[HSE06 + spin-orbit coupling] ordered Cd0.5Zn0.5Te in No. 122, n-type conduction: thermopower S with 1e+18 carriers/cm³ at 600 K = -303 μV K⁻¹, thermopower S with 1e+19 carriers/cm³ at 600 K = -131 μV K⁻¹
[HSE06 + spin-orbit coupling] K2Pb2Ge2O7 in P-3, holes: thermopower S with 1e+18 carriers/cm³ at 600 K = 744 μV K⁻¹, thermopower S with 1e+19 carriers/cm³ at 600 K = 545 μV K⁻¹, thermopower S with 1e+20 carriers/cm³ at 600 K = 347 μV K⁻¹, thermopower S with 1e+21 carriers/cm³ at 600 K = 151 μV K⁻¹
[HSE06 + spin-orbit coupling] Mg2HgS3 in No. 43, n-type conduction: thermopower S with 1e+18 carriers/cm³ at 600 K = -410 μV K⁻¹, thermopower S with 1e+19 carriers/cm³ at 600 K = -220 μV K⁻¹, thermopower S with 1e+20 carriers/cm³ at 600 K = -75 μV K⁻¹
[r²SCAN + spin-orbit coupling] YCuSnSeS2 in No. 63, holes (remark: The undoped crystal's own electrons and holes change the coefficient by 10 μV/K or more up to 10¹⁸ per cm³ at 900 K, and the second set's often at heavier doping and lower temperature too. Those values hang on the gap, and on giving electrons and holes the same relaxation time. r2SCAN usually makes a gap too narrow. HSE06 gives these bands a gap of 1.69 eV): thermopower S with 1e+18 carriers/cm³ at 600 K = 708 μV K⁻¹, thermopower S with 1e+19 carriers/cm³ at 600 K = 510 μV K⁻¹, thermopower S with 1e+20 carriers/cm³ at 600 K = 312 μV K⁻¹, thermopower S with 1e+21 carriers/cm³ at 600 K = 118 μV K⁻¹
[HSE06 + spin-orbit coupling] 4H-SnS2 in P63mc, electrons: thermopower S with 1e+18 carriers/cm³ at 600 K = -581 μV K⁻¹, thermopower S with 1e+19 carriers/cm³ at 600 K = -384 μV K⁻¹, thermopower S with 1e+20 carriers/cm³ at 600 K = -197 μV K⁻¹, thermopower S with 1e+21 carriers/cm³ at 600 K = -72 μV K⁻¹
[r²SCAN + spin-orbit coupling] Cu2SnTe3 in Imm2, electrons (remark: The undoped crystal's own electrons and holes change the coefficient by 10 μV/K or more up to 10²⁰ per cm³ at 300 K, up to 10²⁰ at 600 K and up to 10²⁰ at 900 K, and the second set's often at heavier doping and lower temperature too. Those values hang on the overlap, and on giving electrons and holes the same relaxation time. r2SCAN can close a real gap. HSE06 gives these bands no gap): thermopower S with 1e+18 carriers/cm³ at 600 K = -7 μV K⁻¹, thermopower S with 1e+19 carriers/cm³ at 600 K = -9 μV K⁻¹, thermopower S with 1e+20 carriers/cm³ at 600 K = -30 μV K⁻¹, thermopower S with 1e+21 carriers/cm³ at 600 K = -69 μV K⁻¹
[HSE06 + spin-orbit coupling] CrB-type NbB, holes: thermopower S with 1e+18 carriers/cm³ at 600 K = -21 μV K⁻¹, thermopower S with 1e+19 carriers/cm³ at 600 K = -21 μV K⁻¹, thermopower S with 1e+20 carriers/cm³ at 600 K = -21 μV K⁻¹, thermopower S with 1e+21 carriers/cm³ at 600 K = -23 μV K⁻¹
[r²SCAN + spin-orbit coupling] CuMg2InS4 in No. 121, n-type conduction: thermopower S with 1e+18 carriers/cm³ at 600 K = -401 μV K⁻¹, thermopower S with 1e+19 carriers/cm³ at 600 K = -211 μV K⁻¹, thermopower S with 1e+20 carriers/cm³ at 600 K = -72 μV K⁻¹
[r²SCAN + spin-orbit coupling] Ba2MgP2 in No. 72, n-type conduction (remark: The undoped crystal's own electrons and holes change the coefficient by 10 μV/K or more up to 10¹⁸ per cm³ at 900 K, and the second set's often at heavier doping and lower temperature too. Those values hang on the gap, and on giving electrons and holes the same relaxation time. r2SCAN usually makes a gap too narrow. HSE06 gives these bands a gap of 1.27 eV): thermopower S with 1e+18 carriers/cm³ at 600 K = -482 μV K⁻¹, thermopower S with 1e+19 carriers/cm³ at 600 K = -287 μV K⁻¹, thermopower S with 1e+20 carriers/cm³ at 600 K = -125 μV K⁻¹, thermopower S with 1e+21 carriers/cm³ at 600 K = -74 μV K⁻¹
[HSE06 + spin-orbit coupling] BaMoO4 in No. 141, n-type conduction: thermopower S with 1e+18 carriers/cm³ at 600 K = -593 μV K⁻¹, thermopower S with 1e+19 carriers/cm³ at 600 K = -395 μV K⁻¹, thermopower S with 1e+20 carriers/cm³ at 600 K = -206 μV K⁻¹, thermopower S with 1e+21 carriers/cm³ at 600 K = -64 μV K⁻¹
[r²SCAN + spin-orbit coupling] PbGe4O9 in No. 5, n-type conduction: thermopower S with 1e+18 carriers/cm³ at 600 K = -726 μV K⁻¹, thermopower S with 1e+19 carriers/cm³ at 600 K = -528 μV K⁻¹, thermopower S with 1e+20 carriers/cm³ at 600 K = -330 μV K⁻¹, thermopower S with 1e+21 carriers/cm³ at 600 K = -140 μV K⁻¹
[HSE06 + spin-orbit coupling] Ba3Al4O9 in No. 2, n-type conduction: thermopower S with 1e+18 carriers/cm³ at 600 K = -479 μV K⁻¹, thermopower S with 1e+19 carriers/cm³ at 600 K = -284 μV K⁻¹, thermopower S with 1e+20 carriers/cm³ at 600 K = -113 μV K⁻¹
[r²SCAN + spin-orbit coupling] ErCuPb in No. 186, n-type conduction (remark: The undoped crystal's own electrons and holes change the coefficient by 10 μV/K or more up to 10²¹ per cm³ at 300 K, up to 10²¹ at 600 K and up to 10²¹ at 900 K, and the second set's often at heavier doping and lower temperature too. Those values hang on the overlap, and on giving electrons and holes the same relaxation time. r2SCAN can close a real gap. In the DFT code and without spin-orbit coupling, HSE06 gives these bands no gap): thermopower S with 1e+18 carriers/cm³ at 600 K = -26 μV K⁻¹, thermopower S with 1e+19 carriers/cm³ at 600 K = -26 μV K⁻¹, thermopower S with 1e+20 carriers/cm³ at 600 K = -27 μV K⁻¹, thermopower S with 1e+21 carriers/cm³ at 600 K = -27 μV K⁻¹
[HSE06 + spin-orbit coupling] rhombohedral BS, holes: thermopower S with 1e+18 carriers/cm³ at 600 K = 565 μV K⁻¹, thermopower S with 1e+19 carriers/cm³ at 600 K = 368 μV K⁻¹, thermopower S with 1e+20 carriers/cm³ at 600 K = 179 μV K⁻¹, thermopower S with 1e+21 carriers/cm³ at 600 K = 49 μV K⁻¹
[r²SCAN + spin-orbit coupling] Ba4Mg(CN2)4F2 in No. 14, holes: thermopower S with 1e+18 carriers/cm³ at 600 K = 700 μV K⁻¹, thermopower S with 1e+19 carriers/cm³ at 600 K = 502 μV K⁻¹, thermopower S with 1e+20 carriers/cm³ at 600 K = 305 μV K⁻¹, thermopower S with 1e+21 carriers/cm³ at 600 K = 118 μV K⁻¹
[r²SCAN + spin-orbit coupling] Ba2Cu2ZrS5 in No. 12, n-type conduction (remark: The undoped crystal's own electrons and holes change the coefficient by 10 μV/K or more up to 10¹⁹ per cm³ at 600 K and up to 10²⁰ at 900 K, and the second set's often at heavier doping and lower temperature too. Those values hang on the gap, and on giving electrons and holes the same relaxation time. r2SCAN usually makes a gap too narrow. HSE06 gives these bands a gap of 0.95 eV): thermopower S with 1e+18 carriers/cm³ at 600 K = -139 μV K⁻¹, thermopower S with 1e+19 carriers/cm³ at 600 K = -330 μV K⁻¹, thermopower S with 1e+20 carriers/cm³ at 600 K = -207 μV K⁻¹, thermopower S with 1e+21 carriers/cm³ at 600 K = -60 μV K⁻¹